crystal & symmetry & system & functional & remark & result \\
\hline
In₃AlAs₄ & P4̄3m, #215 & Sr on the In site (SrIn), chemically ordered alloy, growth conditions giving the lowest formation energy, Δμ(Sr) = -2.61 eV, Δμ(In) = -0.61 eV with respect to elemental Sr and In & r2SCAN+rVV10 with HSE06 band edges & the defect may not keep this charge in a larger cell; not checked against measurements & defect formation energy ΔH_D,q (q = +2, E_F = E_V) 2.86 eV \\
Si₂CN₄ & Aea2, #41 & Ni on the Si site (NiSi), for atomic reservoirs at Δμ(Ni) = 0 eV and Δμ(Si) = -2.98 eV, zero being the pure element & r2SCAN with HSE06 band edges & the host itself is unstable; the chemical potentials are unsure; not checked against measurements & defect formation energy ΔH_D,q (q = +1, E_F = E_V) 3.00 eV; defect formation energy ΔH_D,q (q = 0, E_F = E_V) 3.58 eV; defect formation energy ΔH_D,q (q = -1, E_F = E_V) 4.87 eV; defect formation energy ΔH_D,q (q = -2, E_F = E_V) 7.85 eV; formation energy with the Fermi level at midgap 1.98 eV \\
ferroelectric LiNbO3 & R3c & interstitial Pd, in the growth that favours it most, with chemical potentials relative to the elements of 0 eV for Pd & r2SCAN with HSE06 band edges & a lower state may be missing; not checked against measurements & defect formation energy ΔH_D,q (q = +1, E_F = E_V) 0.33 eV \\
zinc-blende BP & F-43m & Ba on B's site, in the growth that favours it most, with chemical potentials relative to the elements of -1.81 eV for Ba and -0.28 eV for B & r2SCAN with HSE06 band edges & not converged with the cell's size; not checked against measurements & defect formation energy ΔH_D,q (q = +1, E_F = E_V) 10.20 eV; defect formation energy ΔH_D,q (q = 0, E_F = E_V) 10.76 eV; defect formation energy ΔH_D,q (q = -1, E_F = E_V) 11.99 eV; formation energy with the Fermi level at midgap 10.76 eV \\
cubic Sc₂O₃ & Ia3̄, #206 & La on the Sc site (LaSc), 8a site, 6-fold coordinated by O, average neighbour distance 2.12 Å, with elemental reservoirs & DFT-HSE06 & a hybrid suits this metal reservoir poorly; not checked against measurements & defect formation energy ΔH_D,q (q = +2, E_F = E_V) 0.49 eV \\
MgZnO₂ & Pmc2₁, #26 & Si on the O site (SiO), ordered alloy, Wyckoff position 2a, neighbors: 2 Mg + 2 Zn, mean distance 1.98 Å, optimal growth conditions for incorporation on this site, element-referenced chemical potentials Si: -3.1 eV, O: -3.28 eV & r2SCAN with HSE06 band edges & an unsure finite-size correction; the host itself is unstable; the chemical potentials are unsure; not checked against measurements & defect formation energy ΔH_D,q (q = +6, E_F = E_V) -6.79 eV \\
Cu2O & Pn-3m & Pb on Cu's site, in the growth that favours it most, with chemical potentials relative to the elements of -0.92 eV for Pb and 0 eV for Cu & r2SCAN with HSE06 band edges & not converged with the cell's size; not checked against measurements & defect formation energy ΔH_D,q (q = +1, E_F = E_V) 0.36 eV; defect formation energy ΔH_D,q (q = -1, E_F = E_V) 3.87 eV; formation energy with the Fermi level at midgap 1.38 eV \\
Ge₄SeS₃ & P1̄, #2 & Li on the Ge site (LiGe), ordered alloy, Wyckoff position 2i, coordinated by 3 S at a mean distance of 2.44 Å, growth conditions minimizing its formation energy, μ_Li = -2.18 eV and μ_Ge = 0 eV referenced to the elemental phases & r2SCAN+rVV10 with HSE06 band edges & not checked against measurements & defect formation energy ΔH_D,q (q = -1, E_F = E_V) 0.99 eV; formation energy with the Fermi level at midgap 0.18 eV \\
Y₃Al₅O₁₂ garnet & - & Cr on the Al site (CrAl), at the 16a Wyckoff position, CN = 6 (O), d_avg = 1.92 Å, growth conditions most favourable for incorporation, Δμ(Cr) = 0 eV, Δμ(Al) = -2.17 eV, zero = pure element & r2SCAN with HSE06 band edges & an unsure finite-size correction; not checked against measurements & defect formation energy ΔH_D,q (q = +3, E_F = E_V) -2.98 eV \\
MgZn₇Se₈ & F4̄3m, #216 & Sn on the Se site (SnSe), site 16e of an ordered alloy, 4 Zn neighbours, ⟨d⟩ = 2.47 Å, most favourable growth regime, elemental-referenced chemical potentials of 0 eV (Sn) and -1.7 eV (Se) & r2SCAN with HSE06 band edges & not checked against measurements & defect formation energy ΔH_D,q (q = +2, E_F = E_V) 0.75 eV; defect formation energy ΔH_D,q (q = +1, E_F = E_V) 1.18 eV; defect formation energy ΔH_D,q (q = 0, E_F = E_V) 2.37 eV; defect formation energy ΔH_D,q (q = -2, E_F = E_V) 6.43 eV; formation energy with the Fermi level at midgap 2.37 eV \\
cubic BAs & F4̄3m, #216 & Au interstitial (Auᵢ), under the most favourable growth conditions for the dopant, Δμ_Au = -0.12 eV relative to the elemental phase & r2SCAN with HSE06 band edges & a lower state may be missing; not converged with the cell's size; not checked against measurements & defect formation energy ΔH_D,q (q = -1, E_F = E_V) 9.46 eV \\
cubic La2O3 & Ia-3 & interstitial Ar, with the pure elements as reservoirs & DFT-HSE06 & a lower state may be missing; the guest may have taken a host atom's site; not checked against measurements & defect formation energy ΔH_D,q (q = +2, E_F = E_V) 2.56 eV \\
alpha-Si₃N₄ & - & Y on the Si site (YSi), Wyckoff position 6c, 4-fold coordinated by N, mean distance 1.74 Å, elemental reservoirs & DFT-HSE06 & an unsure finite-size correction; a hybrid suits this metal reservoir poorly; not checked against measurements & defect formation energy ΔH_D,q (q = -5, E_F = E_V) 28.13 eV \\
AlN & - & Li on the Al site (LiAl), chemical potentials referenced to the elemental phases & DFT-HSE06 & not checked against measurements & defect formation energy ΔH_D,q (q = +1, E_F = E_V) 6.15 eV \\
Al₇BN₈ & Cm, #8 & Pt interstitial (Ptᵢ), ordered alloy, at the chemical-potential limit that minimizes the defect formation energy, μ_Pt = -0.25 eV referenced to the element & r2SCAN with HSE06 band edges & a lower state may be missing; the host itself is unstable; the chemical potentials are unsure; not checked against measurements & defect formation energy ΔH_D,q (q = -4, E_F = E_V) 23.47 eV; formation energy with the Fermi level at midgap 3.68 eV \\
Ta₃N₅ & Cmcm, #63 & K on the Ta site (KTa), 8f Wyckoff site, 6 N neighbours at a mean 2.09 Å, Δμ_K = -0.75 eV, Δμ_Ta = -1.68 eV & r2SCAN with HSE06 band edges & not converged with the cell's size; not checked against measurements & defect formation energy ΔH_D,q (q = +4, E_F = E_V) 3.55 eV; defect formation energy ΔH_D,q (q = +3, E_F = E_V) 3.71 eV; defect formation energy ΔH_D,q (q = +2, E_F = E_V) 4.03 eV; defect formation energy ΔH_D,q (q = -2, E_F = E_V) 9.42 eV; defect formation energy ΔH_D,q (q = -3, E_F = E_V) 11.81 eV; formation energy with the Fermi level at midgap 6.30 eV \\